Simulation summary

W (Im-3m), dilute Rh solute
functional: r²SCAN
remark: it replaces W
heat of solution with respect to the pure elemental solute: 1.08 eV
enthalpy of solution at saturation: 1.48 eV
change in volume on solute incorporation: -1.5 Å³ per solute atom
binding energy Eb of the most strongly bound adjacent solute–vacancy pair: 0.67 eV

Ti2AlN (P63/mmc), dilute F solute on N's site
functional: r²SCAN
remark: with a chemical potential of -3.98 eV for the replaced atom
heat of solution with respect to the pure elemental solute: -2.76 eV

ZrRh (Pnma), dilute Si solute
functional: r²SCAN
remark: it replaces Rh; with a chemical potential of -1.72 eV for the replaced atom
heat of solution with respect to the pure elemental solute: -1.01 eV

Cu₃Ag (P4/mmm, No. 123), Sn in dilute solid solution
functional: r²SCAN
remark: it replaces Ag; with a chemical potential of 0.0 eV for the replaced atom
heat of solution with respect to the pure elemental solute: 0.01 eV

TiRu₃O₈ (Immm, No. 71), Si in dilute solid solution
functional: r²SCAN
remark: it replaces Ti; with a chemical potential of -7.78 eV for the replaced atom
heat of solution with respect to the pure elemental solute: -6.03 eV

ordered Hf₀.₁₂₅Ti₀.₈₇₅N (Fm-3m, No. 225), Cu in dilute solid solution
functional: r²SCAN
remark: it replaces Hf; with a chemical potential of -2.08 eV for the replaced atom
heat of solution with respect to the pure elemental solute: 2.05 eV

Cu₇Ag (Fm-3m, No. 225), Sn in dilute solid solution
functional: r²SCAN
remark: it replaces Ag; with a chemical potential of 0.0 eV for the replaced atom
heat of solution with respect to the pure elemental solute: 0.06 eV

MnFeGe (P-3m1), dilute Ga solute
functional: r²SCAN
remark: it replaces Ge; with a chemical potential of -0.2 eV for the replaced atom
heat of solution with respect to the pure elemental solute: -0.35 eV